| crystal | space group | system | method | result |
|---|---|---|---|---|
| Cu4GeSe6Ti | Cm | - | DFT (r2SCAN) | average nearest-neighbor distance around Se (CN = 4) 2.414 Å |
| BaGePdRuSi | C222 | superlattice period 2 + 2 | DFT (r2SCAN) | density of states within about 0.4 eV of the Fermi energy 0.335 states/eV per atom |
| zinc chromium tungsten nitride Zn2CrWN4 | P3m1 | superlattice period 1 + 1 | DFT (PBEsol) | V/N 9.9 Å³ per atom |
| vanadium germanide VGe2 | I4/mmm | - | PBEsol+DMFT | largest long-lived d-shell local moment in the paramagnetic state 0.206 μB; maximum instantaneous local moment of a d shell 1.903 μB; quasiparticle mass renormalization 1.252 |
| silver indium selenide AgInSe2 | R-3m | - | WC | elastic constant C11 113.4 GPa; elastic constant C12 52.27 GPa; elastic constant C13 59.98 GPa; elastic constant C33 98.01 GPa |
| ordered RhAl0.5In0.5 | R-3m | superlattice period 4 + 4 | DFT (r2SCAN) | E_form -0.79 eV/atom |
| Pd-Al compound PdAl2 | Fm-3m | - | WC | density of states within about 0.4 eV of the Fermi energy 0.387 states/eV per atom |
| chromium molybdenum boride CrMoB | P4/mbm | superlattice period 1 + 1 | DFT (r2SCAN) | E_form -0.25 eV/atom |